First-principles data

Compound & Symmetry & Case & Functional & Lowest optical phonon at the zone centre (negative if imaginary) [cm⁻¹] \\
\hline
Ca2Rh3Ni & R-3m & +1% uniaxial strain along [1-100] & DFT (PBEsol) & 103.0 \\
AlB2-type vanadium diboride & - & - & hybrid DFT (HSE06) & 494.0 \\